Computed values

FeNiPt₂ (P4/mmm), under biaxial strain of -1.5% in the (001) plane by DFT-HSE06 -> magnetic moment per atom 1.40 μB per atom